Computed values

crystal; case; method; remark; shortest P-Co distance from the solute [Å]; shortest P-Si distance from the solute [Å]; Bader charge of the P solute [e]; Hirshfeld magnetic moment of the P solute [μB]; Voronoi volume of the P solute [Å³]
P substituting for Si at the coincidence interface of Si-terminated CoSi2(111) with Si-terminated 3C-SiC(111); most stable site, one solute atom per 1.10 nm², matched at 9:13 surface cells, rotated by 13.9°, SiC strained by 1.5% and 1.5%; r²SCAN; an idealized interface, with no sites tried inside the SiC; 2.21; 2.31; -0.85; 0.00; 14.3